We ran HISS on a substitutional vanadium impurity at the Si site in zinc-blende SiC (spin-polarized, total moment 1 μB at charge state 0 and 2 μB at charge state -1) (remark: such values missed their lab check) and found that its PL FWHM (0 K, hole capture, initial charge -1) is 0.45 eV.
We ran DD-r²SCAN on the (W(Hf) + H(i)) complex in monoclinic HfO2 (total magnetic moment 2 μB for q = -1 and 1 μB for q = -2, metastable configuration at q = -2) (remark: the host also self-traps holes; such values missed their lab check) and found that its PL FWHM (0 K, hole capture, initial charge -2) is 0.52 eV.
When the Ni(Cd) defect in zinc-blende CdTe (spin-polarized, total moment 2 μB at charge state 0 and 1 μB at charge state -1) is calculated with DD-r²SCAN (remark: such values missed their lab check), the emission FWHM at 0 K for electron capture in charge state 0 is 0.10 eV and the PL FWHM (0 K, hole capture, initial charge -1) is 0.11 eV.
We ran HISS on the Vac(Y) defect in cubic Y2O3 (Y site in a shell of 6 O, mean radius 2.28 Å, charge states +1 and 0 with net moments of 2 μB and 1 μB respectively) (remark: such values missed their lab check) and found that its emission FWHM at 0 K for electron capture in charge state +1 is 0.57 eV.
We ran HISS on the (Sb(Si) + Zn(Si)) complex in diamond cubic Si (No. 227) (spin-polarized, total moment 1 μB at charge state 0 and 0 μB at charge state -1) (remark: such values missed their lab check) and found that its emission FWHM at 0 K for electron capture in charge state 0 is 0.18 eV and its PL FWHM (0 K, hole capture, initial charge -1) is 0.13 eV.
When the Os(In) defect in cubic In2O3 (In site, CN = 6 (O), d_avg = 2.18 Å, M = 2 μB (q = +3), 3 μB (q = +2), metastable at q = +3) is calculated with HISS (remark: such values missed their lab check), the emission FWHM at 0 K for electron capture in charge state +3 is 0.52 eV.
We ran HSE on the Se(O) defect in monoclinic Ga2O3 (O site in a shell of 4 Ga, mean radius 2.01 Å, charge states +5 and +4 with net moments of 1 μB and 0 μB respectively) (remark: it has rearranged away from the named sites; one charge is never the lowest (negative U); an unsure charge correction; such values missed their lab check) and found that its emission FWHM at 0 K for electron capture in charge state +5 is 0.59 eV.